| Crystal | Space group | System | Method | Remark | Result |
|---|---|---|---|---|---|
| K$_{2}$Li$_{2}$SeTe | No. 99 | -1.2% uniaxial strain along [110] | HSE | without LO-TO splitting | highest zone-center phonon frequency 353 cm⁻¹ |
| Mg$_{2}$Zn$_{2}$CdO$_{5}$ | No. 8 | - | GGA-PBEsol | doubtful | mean electronic relative permittivity 4.485; long-wavelength refractive index (mean over directions) 2.118 |
| CoInSi | No. 11 | +1% biaxial strain in the (010) plane | PBEsol+DMFT | - | computed band gap 0.0 eV |
| In$_{3}$BiTe$_{2}$ | No. 12 | - | GGA-PBEsol | - | lattice constant a 7.519 Å; lattice constant b 4.343 Å; lattice constant c 10.79 Å; density 7.621 g/cm³; mean distance to the nearest neighbour 3.083 Å; mean distance from Bi to its 6 nearest neighbours 3.081 Å |
| V3Cr5 | P4/mmm | - | AM05 | - | volume 12 Å³ per atom |
| RbCdClBr$_{2}$ | No. 11 | - | r2SCAN+D3(BJ)-ATM | without LO-TO splitting | highest zone-center phonon frequency 259 cm⁻¹ |
| AuLaO$_{2}$ | No. 166 | - | GGA-PBEsol | without LO-TO splitting | highest zone-center phonon frequency 639 cm⁻¹ |
| NiCoO2 | R-3m | +2.4% biaxial strain in the (0001) plane | HSE | - | lowest optical phonon at the zone centre (negative if imaginary) 202.0 cm⁻¹ |